Q: What does PET-OMat-S (machine-learned potential) give for trigonal Nb<sub>2</sub>Mo<sub>6</sub>CN<sub>7</sub> (space group P3m1, #156)?
A: The bulk modulus is 341 GPa.

Task: estimate the PET-MAD-S 1.6 (machine-learned potential) result for hexagonal BaCuBi (space group P-6m2, #187).
Answer: bulk modulus 46 GPa

Task: estimate the r2SCAN meta-GGA result for orthorhombic GaAl<sub>3</sub>P<sub>2</sub>As<sub>2</sub> (space group Amm2, #38).
Answer: bulk modulus 82 GPa

Q: What does r2SCAN meta-GGA give for Ba2PbBr3I3 (space group P-62m)?
A: The bulk modulus is 30 GPa.

Task: estimate the DFT (PBEsol) result for tetragonal Zr<sub>2</sub>Co<sub>2</sub>Sn (space group P4/mbm, #127).
Answer: bulk modulus 155 GPa

Task: estimate the MACE-MPA-0 (machine-learned potential) result for Mn5FePt2Ni8 (space group P-1).
Answer: bulk modulus 156 GPa

Q: What does SevenNet-0 (machine-learned potential) give for monoclinic VIr<sub>2</sub>Te<sub>6</sub> (space group C2/m, #12)?
A: The bulk modulus is 52 GPa.

Q: What does MACE-MPA-0 (machine-learned potential) give for Ac4Cu4O4SeS3 (space group I4mm)?
A: The bulk modulus is 70 GPa.

Task: estimate the DFT (PBEsol) result for Mg5LaAg4 (space group P4/mmm).
Answer: bulk modulus 59 GPa

Q: What does PET-MAD-S 1.6 (machine-learned potential) give for rhombohedral La<sub>2</sub>PtPd (space group R-3m, #166)?
A: The bulk modulus is 64 GPa.

Task: estimate the r2SCAN meta-GGA result for tetragonal YScZnIn (space group P4<sub>2</sub>/mmc, #131).
Answer: bulk modulus 69 GPa

Task: estimate the DFT (PBEsol) result for KLiPdCl6 (space group P312).
Answer: bulk modulus 15 GPa

Q: What does PET-OMat-S (machine-learned potential) give for orthorhombic SrCoN<sub>2</sub> (space group Cmce, #64)?
A: The bulk modulus is 87 GPa.

Q: What does DFT (PBEsol) give for orthorhombic Mg<sub>5</sub>Rh<sub>6</sub>Bi (space group Cmmm, #65)?
A: The bulk modulus is 136 GPa.

Task: estimate the DFT (PBEsol) result for tetragonal Pb<sub>4</sub>CdS<sub>5</sub> (space group I4/m, #87).
Answer: bulk modulus 60 GPa

Task: estimate the DFT (PBEsol) result for tetragonal La<sub>2</sub>Sc<sub>2</sub>Bi<sub>2</sub>P (space group I4/mmm, #139).
Answer: bulk modulus 64 GPa

Q: What does DFT (PBEsol) give for Cd5HgTe6 (space group C2)?
A: The bulk modulus is 41 GPa.

Task: estimate the r2SCAN meta-GGA result for tetragonal K<sub>2</sub>Na<sub>2</sub>SeTe (space group P4mm, #99).
Answer: bulk modulus 20 GPa

Q: What does PET-MAD-S 1.6 (machine-learned potential) give for RaCd2Sb2 (space group P-3m1)?
A: The bulk modulus is 40 GPa.

Q: What does DFT (PBEsol) give for trigonal LaNiO<sub>6</sub>I (space group P312, #149)?
A: The bulk modulus is 134 GPa.

Task: estimate the MACE-MPA-0 (machine-learned potential) result for monoclinic Ba<sub>3</sub>In<sub>2</sub>Bi<sub>2</sub>Sb<sub>2</sub> (space group Cm, #8).
Answer: bulk modulus 24 GPa

Q: What does DFT (PBEsol) give for monoclinic La<sub>2</sub>Cd<sub>3</sub>Ga<sub>2</sub> (space group C2/m, #12)?
A: The bulk modulus is 64 GPa.

Q: What does MACE-MPA-0 (machine-learned potential) give for rhombohedral CaYPS (space group R3m, #160)?
A: The bulk modulus is 66 GPa.

Task: estimate the DFT (PBEsol) result for GaPbIO6 (space group P312).
Answer: bulk modulus 102 GPa

Task: estimate the DFT (PBEsol) result for NbV2Ru6Zn3 (space group Immm).
Answer: bulk modulus 249 GPa

Q: What does rVV10 give for SnPt2S2Se4 (space group C2/m)?
A: The bulk modulus is 45 GPa.

Q: What does SevenNet-0 (machine-learned potential) give for tetragonal Ni<sub>3</sub>RhAg<sub>2</sub>Cu<sub>6</sub> (space group I4mm, #107)?
A: The bulk modulus is 150 GPa.

Q: What does PET-MAD-S 1.6 (machine-learned potential) give for chalcopyrite cadmium germanium arsenide (space group I-42d, #122)?
A: The bulk modulus is 61 GPa.
In experiments on it, the bulk modulus is 69.7 GPa.

Task: estimate the DFT (PBEsol) result for rhombohedral BaSrSbCl (space group R3m, #160).
Answer: bulk modulus 23 GPa

Task: estimate the PET-OMat-S+D3(BJ) (machine-learned potential) result for rhombohedral ordered Hf<sub>0.75</sub>Ti<sub>0.25</sub>S<sub>2</sub> (space group R-3m, #166).
Answer: bulk modulus 40 GPa

Q: What does DFT (PBEsol) give for rhombohedral La<sub>2</sub>NiCuO<sub>6</sub> (space group R-3, #148)?
A: The bulk modulus is 181 GPa.

Q: What does r2SCAN meta-GGA give for tetragonal Fe<sub>2</sub>MnGeN (space group I4/mcm, #140) (remark: not the ground state; doubtful)?
A: The bulk modulus is 155 GPa.